Computed values

compound & space group & method & result \\
\hline
cesium sodium chromium chloride Cs₂NaCrCl₆ & Fm3̄m, cubic & r2SCAN+rVV10 & largest atomic magnetic moment 2.70 μB; J_s 0.00 T; ferromagnetic stabilization energy relative to the lowest competing magnetic order -1 meV per magnetic atom \\
rubidium iron titanium oxide Rb₂FeTiO₄ & I4̄, tetragonal & r2SCAN+U & largest atomic magnetic moment 3.33 μB; J_s 0.00 T; ferromagnetic stabilization energy relative to the lowest competing magnetic order -3.4 meV per magnetic atom \\
strontium iron phosphide SrFe₂P₂ & I4/mmm, tetragonal & r2SCAN meta-GGA & largest atomic magnetic moment 2.43 μB; J_s 0.00 T; magnitude of the spin polarisation of the Fermi-level density of states 0.0 %; ferromagnetic stabilization energy relative to the lowest competing magnetic order -169 meV per magnetic atom \\
YCo6 & I4/mmm & r2SCAN meta-GGA & largest atomic magnetic moment 1.95 μB; J_s 1.27 T; magnitude of the spin polarisation of the Fermi-level density of states 64 %; ferromagnetic stabilization energy relative to the lowest competing magnetic order 116 meV per magnetic atom \\